Calculated properties

Er$_{2}$Pt$_{9}$Ga$_{3}$(111) (C2/c, monoclinic)
functional: r²SCAN
surface energy γ: 1.7 J m⁻²

NaY7Ag2Si6As4 (Cm), (20-3) surface
functional: r²SCAN
surface energy γ: 0.9 J m⁻²

Zr$_{4}$Mn$_{3}$Fe$_{3}$Si$_{2}$(10-11) (P-6m2, hexagonal)
functional: r²SCAN
surface energy γ: 2.1 J m⁻²

PbBiMn$_{2}$AlO$_{8}$(31-1) (Cm, monoclinic)
functional: r2SCAN+rVV10
surface energy γ: 1.0 J m⁻²

PtBe(201) (P4/mmm, tetragonal)
functional: r²SCAN
surface energy γ: 1.9 J m⁻²

Ba5Ru2O9(O2) (C2/c), (001) surface
functional: r2SCAN+rVV10
surface energy γ: 0.9 J m⁻²

Os$_{2}$GaAl$_{3}$(001) (C2, monoclinic)
functional: r²SCAN
remark: may be polar
surface energy γ: 2.1 J m⁻²

La$_{2}$InGe$_{2}$(201) (P4/mbm, tetragonal)
functional: r2SCAN+rVV10
surface energy γ: 1.0 J m⁻²

SnGe$_{8}$(01-12) (P-3, trigonal)
functional: r2SCAN+rVV10
surface energy γ: 1.2 J m⁻²

Hf$_{4}$O$_{7}$(CO$_{3}$) (P-1, triclinic), (001) slab
functional: r²SCAN
surface energy γ: 0.4 J m⁻²

Nb$_{5}$WOs$_{2}$(01-18) (R-3m, rhombohedral)
functional: r²SCAN
surface energy γ: 2.9 J m⁻²

MnAl$_{2}$O$_{4}$ spinel(100) (Fd-3m, cubic)
functional: r2SCAN+U
remark: may be polar
surface energy γ: 1.9 J m⁻²

Sr$_{2}$TiGeO$_{6}$(211) (P4/mmm, tetragonal)
functional: r²SCAN
surface energy γ: 1.3 J m⁻²

RaHfO$_{3}$(110) (Pm-3m, cubic)
functional: r²SCAN
surface energy γ: 1.5 J m⁻²

CuAg3Au2 (C2/m), (11-2) surface
functional: r²SCAN
surface energy γ: 1.0 J m⁻²

Ti4Os2O (Fd-3m), (331) surface
functional: r²SCAN
surface energy γ: 2.4 J m⁻²

TaMoB$_{3}$(131) (Cmcm, orthorhombic)
functional: r²SCAN
surface energy γ: 2.2 J m⁻²

InGa$_{2}$Te$_{3}$(20-1) (C2/m, monoclinic)
functional: r2SCAN+rVV10
surface energy γ: 0.1 J m⁻²

anorpiment (As$_{2}$S$_{3}$) (P-1, triclinic), (001) slab
functional: r2SCAN+rVV10
surface energy γ: 0.1 J m⁻²

CoGaSn(331) (F-43m, cubic), ISPIN = 1
functional: r²SCAN
surface energy γ: 1.2 J m⁻²

LiSr3AlSb2Se2 (P2/m), (10-2) surface
functional: r2SCAN+rVV10
surface energy γ: 0.6 J m⁻²

LiNbO3-type PbZnO3 (R3c), (11-20) surface
functional: r²SCAN
surface energy γ: 1.1 J m⁻²

GaWO3(OH)3(10-10) slab (#173)
functional: r2SCAN+rVV10
surface energy γ: 0.7 J m⁻²

TaPt$_{2}$(001) (Cmcm, orthorhombic)
functional: r²SCAN
surface energy γ: 2.4 J m⁻²

Mg5S6 (R-3m), (10-17) surface
functional: r²SCAN
surface energy γ: 0.6 J m⁻²

Li$_{2}$CaMgAl$_{2}$N$_{4}$(102) (P2$_{1}$, monoclinic)
functional: r²SCAN
surface energy γ: 1.2 J m⁻²

RbCuTe(113) (P4/nmm, tetragonal)
functional: r2SCAN+rVV10
surface energy γ: 0.3 J m⁻²

TaVN2 (P-6m2), (10-10) surface
functional: r²SCAN
surface energy γ: 3.1 J m⁻²

In$_{8}$CAs$_{7}$HS$_{31}$(010) (P1, triclinic)
functional: r2SCAN+rVV10
surface energy γ: 0.4 J m⁻²

Hf$_{7}$SnO(10-11) (P3m1, trigonal)
functional: r²SCAN
surface energy γ: 1.8 J m⁻²

Zr$_{3}$Pt$_{2}$CuInSn$_{2}$(010) (Imm2, orthorhombic)
functional: r²SCAN
surface energy γ: 1.8 J m⁻²

LiCuSi2B12 (R3m), (11-20) surface
functional: r²SCAN
surface energy γ: 2.0 J m⁻²